First-principles data

compound  space group  case  theory  remark  result
dried amorphous SiO2, with strained, exposed Si and 1.4 free OH per nm²  -  N atom (bonded to 2 C and Si, and to Si of the surface) of intact adsorbed SiH2(NEt2)2, coverage 0.69 per nm²  r2SCAN+rVV10  one small patch, and a learned potential made the glass; the surface is metastable, as it has a lower form; at best metastable, as a reacted form is lower  length of the N–C bond 1.52 angstrom; length of the N–Si bond 1.86 angstrom; bond length between adsorbate N and surface Si 1.94 angstrom; vertical offset Δz from the highest non-H atom of the pre-adsorption surface 0.3 angstrom
reaction CoCp2* → Co(Cp)* + (Cp)* on Co/Si-terminated CoSi(100) precovered with 20.5 Co per nm²  -  1.56 nm² cell  optB88-vdW//rev-vdW-DF2  the same calculation in rev-vdW-DF2 missed its lab check on clean surfaces' barriers; the path may rise further; only an estimate, as no saddle converged  saddle-point energy with respect to the gaseous reactant -0.63 eV
ordered Mg$_{0.5}$Zn$_{0.5}$O  Pmc2$_1$, No. 26  substitutional Er impurity at the Zn site, an ordered alloy  r2SCAN with HSE06 band edges + a hydrogenic model with r2SCAN's band mass  the host's gap may be too narrow; this method missed its lab check; 4f levels left out  transition level ε(+1/0) measured from the VBM 3.78 eV; transition level ε(+1/0) measured down from the CBM 0.08 eV
dissociation of adsorbed CH$_3$CNCH into adsorbed CH$_2$CNCH and H on the Co/Si-terminated CoSi$_2$(110) surface  -  -  rev-vdW-DF2  this method missed its lab check  activation barrier relative to the adsorbed reactant 0.63 eV
wurtzite GaN  P63mc  S on N's site next to a vacancy of Ga, charge +1, spin 3/2, about C3v symmetry, nucleus: S with 3 Ga at 2.29 Å, part of the defect, 3.04 Å from the atom with the most spin  HSE06  the ground state is unsure; the isotropic part lacks core polarization  ³³S A-tensor eigenvalue with the smallest absolute value 23.2 MHz; ³³S HFC tensor principal component (intermediate in magnitude) 23.2 MHz; ³³S A-tensor eigenvalue with the largest absolute value 29.6 MHz
SiGe (F-43m) with Cd on 6.25% of the Ge sites (1.5×10²¹ cm⁻³)  -  ordered alloy, periodic array of neutral dopants, at the undoped r2SCAN lattice, no spin-orbit coupling  HSE06 on r2SCAN geometries  this method missed its lab check  rigid-band m*$_{opt}$ of the dopant-free host at matched hole concentration 0.388 m₀; unscreened ħω_p (undoped host, rigid bands, same hole concentration) 3.23 eV
gaseous GeMe(NH2)3  -  name: triamino(methyl)germane  G0W0@ωB97X-D3(BJ)//ωB97X-D3(BJ)  -  IE of occupied level 1, numbered from the top with degenerate levels merged 9.3 eV; IE of occupied level 2, numbered from the top with degenerate levels merged 9.6 eV; IE of occupied level 3, numbered from the top with degenerate levels merged 10.6 eV; IE of occupied level 4, numbered from the top with degenerate levels merged 11.7 eV; IE of occupied level 5, numbered from the top with degenerate levels merged 12.9 eV; IE of occupied level 6, numbered from the top with degenerate levels merged 13.4 eV
Al$_2$SiO$_5$ (amorphous)  -  reaction Si-O + H2 → Si-H + H-O of one molecule with one Si-O bond, at one 1.64 Å bond picked as typical, with the attacked Si bonded to 4 O, and the leaving O to 1 Si and 2 Al at angles of 128° and 132° to the bond  r2SCAN+rVV10  a learned potential made the glass  ZPE(pre-reaction complex) − ZPE(free molecule) − ZPE(empty glass) 0.12 eV